DFT results

Calculations on Zn on Al's site in α-Al2O3 (R-3c) (net spin 2 μB at charge +1 and 1 μB at charge 0) with HISS (remark: such values missed their lab check) yield a vertical transition energy for radiative electron capture, initial charge state +1 of 6.88 eV and a vertical hole photoionization energy of the defect in charge state +1 of 2.57 eV.